Simulation summary

We ran B2GP-PLYP-D3(BJ)//ωB97X-D3(BJ) on gaseous CoF4⁺ (septet, cation of: cobalt tetrafluoride) (remark: a ground state's spin is unsure) and found that its electronic energy of the singlet relative to the septet is -2.11 eV.